Computed values

GeBi2Te4, 2D sheet, -0.5% in-plane biaxial strain by PET-OMAD-S (machine-learned potential) (remark: without LO-TO splitting) → top optical phonon 175 cm⁻¹